regular Si atom (as a self-trapping site) near the interface of amorphous HfO2 on amorphous SiO2, 2.9 Å into the amorphous SiO2 from interface 1, at a site bonded to 4 O
functional: TASK
remark: one site in one model; one charge is only metastable; the same calculation in HSE06 missed its lab check
(0/-1) charge transition level above the VBM of amorphous HfO2: 5.97 eV

interstitial O atom in the vicinity of the a-HfO2/a-Al2O3 interface, 1.7 Å into the amorphous Al2O3 from interface 1, bonded to 2 Al + 1 Hf at charge +2, bonded to 3 Al at charge -2
functional: TASK
remark: one site in one model; the glass itself may hold the carrier; the defect moves or rebonds away from this site; its depth differs with its charge; the same calculation in HSE06 missed its lab check
(+2/+1) charge transition level above the VBM of amorphous HfO2: 0.39 eV
(+1/0) charge transition level above the VBM of amorphous HfO2: 0.41 eV